HSE06 with spin-orbit coupling gives CaPb7Zr4Ti4O24 in Fmm2 an excess of the least direct gap over the band gap with spin-orbit coupling in HSE06 of 0.18 eV.